Calculated properties

With HSE06 hybrid DFT, we obtain for a neutral Ru monovacancy in Nb₆RuIn in Pm3̄ (supercell of 32 atoms) a DOS within ~0.4 eV of EF of 0.704 states/eV per atom.
Calculations on Nb₃S₂ in I4/mmm with MS-B86bl yield a DOS within ~0.4 eV of EF of 0.527 states/eV per atom.
Calculations on a KAgC₂(110) slab in P4/mmm (6.0 Å thick) with DFT (PBEsol) yield an ionization potential of 5.3 eV.
Calculations on a Cd-for-In substitution in LaPd₃In₂ in P6₃/mmc (25% Cd-doped) with HSE06 hybrid DFT yield a DOS within ~0.4 eV of EF of 0.420 states/eV per atom.
With PET-OMat-S (machine-learned potential), we obtain for CdZn₂STeSe in I2₁2₁2₁ a K0 of 54 GPa.
Calculations on an Ag-for-K substitution (10-fold site) in K₃PdH₅ in P4/mbm (1 out of 12) with r2SCAN meta-GGA yield a lattice constant a of 7.458 Å, a lattice parameter c of 5.543 Å, a ⟨dNN⟩ (dopant site, 10-fold coordination) of 3.216 Å and a volumetric strain based on volume per atom of -1.234 %.
Calculations on Ga₅Al₂As₄Sb₃ in P1 with HSE06 hybrid DFT yield a computed energy gap between occupied and unoccupied states of 0.177 eV.
Calculations on a HfNbSn(001) slab in I4/mmm (15.2 Å thick) with DFT (PBEsol) yield a workfunction of 3.8 eV.
Calculations on a Na-for-K substitution (site 4 of 4) in potassium orthostannate in P1̄ (1 out of 16) with DFT (PBEsol) yield a computed widest DOS gap near the Fermi level EF of 2.414 eV and a computed energy gap between occupied and unoccupied states of 2.414 eV.
With v2-sregTM, we obtain for an Y₃CBi(100) slab in P4/mbm (3.4 Å thick) a DOS within ~0.2 eV of EF of 0.940 states/eV per atom.
Calculations on the (101) surface of LaAuO in P4/nmm (10.6 Å film) with MACE-MPA-0+D3(BJ) (machine-learned potential) yield a specific surface energy of 1.1 J/m².
With r2SCAN meta-GGA, we obtain for Mn₄Fe₃NiGe₄ in Imm2 a DOS within ~0.4 eV of EF of 0.478 states/eV per atom, a spin polarization P close to the Fermi level of -24.72 % and a largest atomic spin magnetic moment of 3.617 μB.
With DFT (PBEsol), we obtain for SrCa₃Pd₄Ag₄ in Pmm2 a K0 of 85 GPa.
Calculations on a TaRuGe(112̄0) slab in P6̄m2 (4.3 Å thick) with DFT (PBEsol) yield a workfunction of 4.6 eV.
Calculations on a neutral Si vacancy (next to 3 C and 1 Ge) in Ge5Si5C2 in P3m1 (36-atom cell) with r2SCAN meta-GGA yield an avg. 1NN radial relaxation around the defect (+ outward, − inward) of 0.357 Å and a largest host-atom relaxation distance of 0.688 Å.
Calculations on a PtNi₃(100) slab in I4/mmm (9.0 Å thick) with HSE06 hybrid DFT (remark: doubtful: the cells may be in different spin or electronic states, so their differences needn't come from the stated change) yield a workfunction of 4.5 eV.